Computed values

According to PBEsol, Sc2SnSe in R-3m has a lowest zone-center optical phonon frequency (negative if imaginary) of 105.2 cm^-1. According to r2SCAN, PdPtSn in C2/m, monoclinic has an atomic volume of 17 Å^3/atom.